Calculated properties

PtInF6 (space group C2/m) by rVV10 -> mean atomic volume 14.5 Å³ per atom
HfCu₂In (space group Fm-3m) by HSE06 -> mean atomic volume 16.3 Å³ per atom
SnB (space group R3m) by HISS -> mean atomic volume 16.3 Å³ per atom
oxygen (space group Cmcm) by r²SCAN+D3(BJ) -> mean atomic volume 11.3 Å³ per atom
RuIrNi₂Si₈ (space group P4/mmm) by r²SCAN+SOC -> mean atomic volume 14.0 Å³ per atom
GaCl₂I (space group P-1) by LDA -> mean atomic volume 29.3 Å³ per atom
AuGeAs₂ (space group C2/m), +2% (100) biaxial strain by r²SCAN+SOC -> mean atomic volume 20.8 Å³ per atom
Ti₂ZnN (space group C2/m) by PBEsol -> mean atomic volume 12.7 Å³ per atom